First-principles data

| Compound | System | Theory | Remark | Result |
|---|---|---|---|---|
| substitutional Cu on the Ni sublattice at the NiAl(110)/bcc Ta(110) coincidence interface | one solute atom per 0.70 nm², matched at 2:3 surface cells, rotated by 0°, Ta strained by 0.1% and 0.1% | RPBE | not checked against measurements; an idealized interface, with no sites tried inside the Ta | E_seg at the most stable segregation site, relative to a substitutional site in bulk NiAl (negative if bound) -0.08 eV |
| P substituting for Ni at the coincidence interface of NiAl(110) with two sheets of graphene | substituting on the most open Ni site, one solute atom per 1.04 nm², matched at 9:20 surface cells, rotated by 30°, graphene strained by 0.8% and -1.2% | r2SCAN+rVV10 | not checked against measurements; an idealized interface, with no sites tried inside the graphene | segregation energy from substitutional solution in the NiAl bulk (negative when the solute is bound) -1.90 eV |